Q: What does PBEsol ΔSCF on r2SCAN+rVV10 geometries give for a surface O atom (bonded to 2 Si, and to Hf of the adsorbate; 0.8 Å below the adsorbate-free surface's top heavy atom) beside intact adsorbed Hf(OMe)4 on dried non-crystalline SiO2 with strained, surface-exposed Si and free OH at an areal density of 1.4 nm⁻² (0.69 nm⁻² coverage) (remark: its lab check passed, but had no case like this; one small patch, and a learned potential made the glass; the surface is metastable, as it has a lower form; at best metastable, as a reacted form is lower)?
A: The O 1s binding energy (referenced to the vacuum level of the adsorbate-free surface, calibrated to one measured line) is 537.69 eV and the ΔBE(O 1s) vs. the substrate peak is -0.49 eV.

Task: estimate the HSE06 ΔSCF on r2SCAN+rVV10 geometries result for an O atom (in CH3O3S; bonded to S; accepting an H bond from O; one of 2 alike) of the adsorbed product of the step OH* + MeSO3H → O3SMe* + H2O on hydroxylated MgO(111), with 13.1 bridging OH per nm² (coverage 1.09 per nm²) (remark: its lab check passed, but had no case like this; the product may have lower forms).
Answer: O 1s binding energy (referenced to the vacuum level of the adsorbate-free surface, calibrated to one measured line) 535.12 eV and ΔBE(O 1s) vs. the substrate peak 3.03 eV

Q: What does r2SCAN ΔSCF on r2SCAN+rVV10 geometries give for a surface O atom (bonded to 3 Ru, and to W of the adsorbate; level with the adsorbate-free surface's top heavy atom) beside reacted WOCl4 (split into Cl3OW (on O and Ru) and Cl (on Ru)) on Ru(0001) surface with a 1/4 ML p(2×2) oxygen adlayer in hcp hollow sites (0.99 nm⁻² coverage) (remark: its lab check passed, but had no case like this; other products may be lower)?
A: The O 1s XPS peak position on a Fermi-referenced binding-energy scale calibrated with one measured line is 530.42 eV.

Task: estimate the r2SCAN ΔSCF on r2SCAN+rVV10 geometries result for a surface O atom (bonded to H and Al, and to Mg of the adsorbate; 0.2 Å below the adsorbate-free surface's top heavy atom) beside intact adsorbed MgCp2 on amorphous Al2O3 with 7.2 OH per nm² (coverage 0.90 per nm²) (remark: its lab check passed, but had no case like this; one small patch, and a learned potential made the glass; the surface is metastable, as it has a lower form; partly dissociated, with a bond stretched by over 18%; a bond of the surface opens).
Answer: O 1s binding energy (referenced to the vacuum level of the adsorbate-free surface, calibrated to one measured line) 536.82 eV, ΔBE(O 1s) vs. the substrate peak 0.79 eV, initial-state O 1s chemical shift referenced to the substrate signal 0.15 eV and final-state (screening) contribution to the O 1s binding energy shift from the substrate line 0.64 eV

Q: What does r2SCAN ΔSCF on r2SCAN+rVV10 geometries give for an O atom (bonded to N, and to W of the surface) of intact adsorbed NO on bare W(110) (coverage 0.88 per nm²) (remark: its lab check passed, but had no case like this; at best metastable, as a reacted form is lower)?
A: The O 1s XPS peak position on a Fermi-referenced binding-energy scale calibrated with one measured line is 530.76 eV.

Q: What does r2SCAN ΔSCF on r2SCAN+rVV10 geometries give for a surface O atom (bonded to Hf, and to C of the adsorbate; accepting an H bond from O; level with the adsorbate-free surface's top heavy atom) beside reacted CH2 (turned into CH3 (with H from the slab, on O)) on hydroxylated monoclinic HfO2(-111), with 2.3 terminal OH and 2.3 bridging OH per nm² (coverage 0.76 per nm²) (remark: its lab check passed, but had no case like this; other products may be lower)?
A: The O 1s binding energy (referenced to the vacuum level of the adsorbate-free surface, calibrated to one measured line) is 535.84 eV, the ΔBE(O 1s) vs. the substrate peak is 0.63 eV, the initial-state O 1s chemical shift referenced to the substrate signal is -0.18 eV and the final-state (screening) contribution to the O 1s binding energy shift from the substrate line is 0.81 eV.

Q: What does r2SCAN ΔSCF on r2SCAN+rVV10 geometries give for a surface O atom (bonded to Ga and In, and to Zn of the adsorbate; 0.3 Å below the adsorbate-free surface's top heavy atom) beside the adsorbed product of the step O-H* + O-ZnEt* → (O)2Zn* + C2H6 (earlier: ZnEt2 binds at O-H and loses Et as C2H6) on a-InGaZnO4 with OH coverage of 6.9 nm⁻² (0.86 nm⁻² coverage) (remark: its lab check passed, but had no case like this; one small patch, and a learned potential made the glass; the surface is metastable, as it has a lower form; the product may have lower forms)?
A: The O 1s binding energy (referenced to the vacuum level of the adsorbate-free surface, calibrated to one measured line) is 535.38 eV, the ΔBE(O 1s) vs. the substrate peak is 0.83 eV, the initial-state O 1s chemical shift referenced to the substrate signal is 0.50 eV and the final-state (screening) contribution to the O 1s binding energy shift from the substrate line is 0.33 eV.

Q: What does r2SCAN ΔSCF on r2SCAN+rVV10 geometries give for an O atom (bonded to 2 Si of the surface) of reacted H2O2 (split into H2O (with no bond to the surface) and O (on Si)) on CH3/Si(111) (1 ML, atop) (0.87 nm⁻² coverage) (remark: other products may be lower)?
A: The O 1s binding energy (referenced to the vacuum level of the adsorbate-free surface, calibrated to one measured line) is 534.84 eV.